First-principles data

## fluorinated monoclinic HfO2(-111), with 18.3 F per nm², surface Hf atom (bonded to 4 F and 4 O; 2.2 Å below the adsorbate-free surface's top heavy atom) beside reacted AlHMe2 (split into CH3Al (on F) and CH4 (with no bond to the surface)), coverage 0.76 per nm²
HSE06 ΔSCF on r²SCAN+rVV10 geometries results
remark: its lab check passed, but had no case like this; the surface is metastable, as it has a lower form; its calibration, in a metal, may not carry over; other products may be lower; less sure, as electrons probably drifted into a level that the hole pulls down; less sure for a transition metal in a compound
core-level Hf 4f7/2 binding energy (from the vacuum level of the adsorbate-free surface, calibrated to one measured line): 24.90 eV